Calculated properties

| Formula | Space group | System | Method | Remark | Result | observed |
|---|---|---|---|---|---|---|
| Ni3AgCu2Sn2 | Cmmm | under biaxial strain of +1.6% in the (100) plane | DFT-LDA | - | DOS near EF (about ±0.4 eV) 0.519 states/eV per atom | - |
| OsGe | P2_13 | in the OsSi lattice | DFT-LDA | - | theoretical bandgap energy 0.36 eV | - |
| TiSnSe4 | P3m1 | +2.25% [0001] uniaxial strain | PET-MAD-S 1.6+D3(BJ) (machine-learned potential) | without LO-TO splitting | highest Γ-point phonon frequency 299 cm^-1 | - |
| Ge3Si11 | R3m | - | Tersoff (force field) | - | lowest optical-branch frequency at the BZ center (negative for an imaginary mode) 54.71 cm^-1 | - |
| Ti3SiC4 | P-43m | - | DFT (PBEsol) | - | ΔHf -0.05 eV atom⁻¹ | - |
| ordered PbS0.5Se0.5 | P3m1 | - | TASK | - | electron effective mass 0.27 m_e | - |
| Zr2NCl | P-6m2 | under biaxial strain of -1.2% in the (0001) plane | DFT (PBE) | - | theoretical bandgap energy 0.00 eV | - |
| ordered Sn0.75Ge0.25O2 | C2/m | uniaxial ε_[010] = -2.4%, ε⊥ = 0 | PET-OMat-S (machine-learned potential) | - | elastic strain energy 8.980 meV/atom; applied uniaxial stress (σ > 0 for tension) -10.34 GPa | - |
| TiMoN | P2_1/c | - | PET-OMAD-S (machine-learned potential) | - | arithmetic mean of the Voigt and Reuss shear moduli 90.72 GPa; aggregate Young's modulus Y (VRH) 238.4 GPa; ω_max(Γ) of the simulation cell 648.9 cm^-1; energy difference ΔE with respect to the Imma ordered configuration -18.61 meV/atom; Voigt-Reuss-Hill Poisson ratio ν_VRH 0.314; longitudinal wave velocity of the polycrystalline aggregate 6.746 km s⁻¹ | - |
| ordered Cd0.2Hg0.2Zn0.6S | R3m | under biaxial strain of -1.5% in the (11-20) plane | DFT-LDA | - | theoretical bandgap energy 0.62 eV | - |
| MgCdZnO3 | P3m1 | under biaxial strain of -2% in the (11-20) plane | DFT-LDA | doubtful | harmonic mean of the directional hole effective masses 1.143 m_e | - |
| MnZnOTe | P3m1 | - | DFT (PBE) | - | a-axis lattice constant 3.911 Å; unit cell dimension c 6.244 Å; density 5.298 g/cc; average distance from each atom to its closest neighbor 2.193 Å; d_min(Te–first shell) 2.569 Å; distance from Te to its farthest first-shell neighbor 2.803 Å | - |
| BaLaFe2O6 | Fm-3m | -1% uniaxial strain along [111] | WC | - | magnetization M 0.67 μ_B/atom | - |
| tetragonal AgI | P4/nmm | - | SevenNet-0+D3(BJ) (machine-learned potential) | - | lowest optical-branch frequency at the BZ center (negative for an imaginary mode) 25.54 cm^-1 | - |
| ordered CdS0.6Se0.4 | I-4m2 | - | DFT (PBEsol) | - | theoretical Eg^dir 0.718 eV | - |
| Si3Ge | P-4m2 | - | DFT (PBE) | - | theoretical bandgap energy 0.38 eV | - |
| ScBCO | - | two-dimensional crystal | DFT (PBEsol) | - | theoretical Eg^dir 0.394 eV | - |
| orthorhombic iron diselenide | - | +3% [001] uniaxial strain | MACE-MPA-0 (machine-learned potential) | - | elastic strain energy 6.004 meV/atom; applied uniaxial stress (σ > 0 for tension) 4.107 GPa | - |
| CdZnO2 | R3m | -1% biaxial strain in the (0001) plane | DFT (PBEsol) | without LO-TO splitting | highest Γ-point phonon frequency 571 cm^-1 | - |
| CdSnO2 | Pm | - | HSE06@PBE | - | theoretical bandgap energy 0.77 eV | - |
| ordered Cs0.5K0.5Au | P4/mmm | - | PET-OMat-S (machine-learned potential) | - | bulk elastic modulus 12 GPa | - |
| Mg2ZnO3 | P-3m1 | - | DFT (PBE) | without LO-TO splitting | highest Γ-point phonon frequency 600 cm^-1 | - |
| Co2FeAl | Cmcm | - | PET-OMat-S (machine-learned potential) | - | volume per atom 11.6 Å^3/atom | - |
| cubic perovskite BaGeO3 | Pm-3m | at 4 GPa | r2SCAN meta-GGA | - | a-axis lattice constant 3.890 Å; density 7.275 g/cc; average distance from each atom to its closest neighbor 2.106 Å; d_min(Ge–first shell) 1.945 Å; distance from Ge to its farthest first-shell neighbor 1.945 Å; volumetric change -2.290 % | BaGeO3 (hexagonal) at ambient pressure: density 4.73 g/cm³ |